First-principles data

compound  system  method  remark  ¹⁷O QCC (C_Q) [MHz]
non-crystalline InGaZnO4  O atom (bonded to 4 In; 3.51 Å from the defect) at interstitial H (charge -1; as a hydroxyl; nearest metals Ga at 2.2 Å, Zn at 2.4 Å, Ga at 2.4 Å, In at 2.9 Å and Ga at 3.0 Å)  HSE06 on r²SCAN geometries  such values missed their lab check; a learned potential made the glass; metals trap two of the electrons, and in HSE06 such forms are almost never as stable as charge +1; includes a lasting rearrangement of the glass  -1.91